Computed values

bare TiN(100), MoCl5 adsorbed on a full inhibitor layer of benzaldehyde (bound by benzaldehyde → benzaldehyde*; 2.2 per nm²), less one molecule per cell,, 1.78 nm² cell, gas at 10 Pa by transition-state theory on r2SCAN+rVV10 (remark: not checked against measurements; the inhibitors move aside, over an unknown barrier; with estimated vibrations) => log10 θ_mol,eq (fractional, non-reactive) at 400 °C 0.0
half-monolayer Cl adsorbed in the fourfold hollows of Cu(100) (c(2×2) overlayer), Mo(CO)6 adsorbed, 1.01 nm² surface unit cell by RPBE//r2SCAN+rVV10 (remark: not checked against measurements) => molecular adsorption energy, E(surface + molecule) − E(surface) − E(molecule) 0.26 eV
clean W(110), reaction Ta(NtBu)(NMe2)3 → C10H26N4Ta* + H* (by C-H scission; Ta(NtBu)(NMe2)3 = (tert-butylimido)tris(dimethylamido)tantalum) at a full inhibitor layer of butanethiol (bound by BuSH → C4H9S* + ½ H2; 6.1 per nm²), 1.48 nm² surface unit cell by optB88-vdW//r2SCAN+rVV10 (remark: not checked against measurements; from a constrained structure, not a true saddle) => apparent activation energy relative to the separated reactants 5.71 eV, barrier height measured from the adsorbed state 6.51 eV, change in transition-state energy due to the inhibitor (inhibited − uninhibited, most favorable site on each) 8.97 eV
a-HfO2 with a surface OH coverage of 6.7 per nm², reaction Mo(cht)(CO)3 → Mo(cht)(CO)2* + CO (Mo(cht)(CO)3 = tricarbonyl(cycloheptatriene)molybdenum), 1.19 nm² supercell, gas pressure 10 Pa by transition-state theory on rev-vdW-DF2//r2SCAN+rVV10 (remark: not checked against measurements; one patch of a glass that a learned potential made) => E_a for desorption of the gaseous product (Arrhenius, 250 °C) 0.12 eV, 250 °C desorption rate constant of the gaseous product, as log10(k/s⁻¹) 12.8
amorphous SiO2 with 4.1 OH per nm², reaction [C7H5O2]* + Ru(tmm)(CO)3 → [C7H5O2]Ru(tmm)(CO)2* + CO (Ru(tmm)(CO)3 = tricarbonyl(trimethylenemethane)ruthenium) at a full inhibitor layer of benzoic acid (bound by PhCOOH + OH* → C7H5O2* + H2O; 3.4 per nm²), less one molecule per cell,, 1.45 nm² cell, gas at 10 Pa by transition-state theory on ωB97M-V//r2SCAN+rVV10 (remark: not checked against measurements; one patch of a glass that a learned potential made; the slab has a lower form; with estimated vibrations) => E_a for desorption of the gaseous product (Arrhenius, 250 °C) 0.10 eV, 250 °C desorption rate constant of the gaseous product, as log10(k/s⁻¹) 12.0
Ru(0001), with a quarter layer of O in hcp hollows (2×2), reaction Ru(tmm)(CO)3 → Ru(tmm)(CO)2* + CO* (Ru(tmm)(CO)3 = tricarbonyl(trimethylenemethane)ruthenium) at a full inhibitor layer of (dimethylamino)trimethylsilane (bound by SiMe3(NMe2) → SiC3H9* + C2H6N*; 1.1 per nm²), less one molecule per cell,, 1.76 nm² cell by r2SCAN+rVV10 (remark: not checked against measurements) => apparent activation energy relative to the separated reactants -2.56 eV, barrier height measured from the adsorbed state 0.47 eV, change in transition-state energy due to the inhibitor (inhibited − uninhibited, most favorable site on each) 0.25 eV, ΔE_rxn (separated reactants → adsorbed products) -3.28 eV
clean Mo(110), reaction AlCl3 → AlCl* + Cl* + Cl* at a full inhibitor layer of aniline (bound by aniline → C6H6N* + ½ H2; 2.6 per nm²), less one molecule per cell,, 1.54 nm² supercell, gas pressure 10 Pa by transition-state theory on optB88-vdW//r2SCAN+rVV10 (remark: not checked against measurements; the product can fall back, so it assumes a further step that takes 1 s; with estimated vibrations) => log10 of the site-normalized net reaction rate in s⁻¹ at 150 °C, with competing channels neglected -2.8, log10 of the site-normalized net reaction rate in s⁻¹ at 250 °C, with competing channels neglected -2.3, log10 of the site-normalized net reaction rate in s⁻¹ at 350 °C, with competing channels neglected -1.9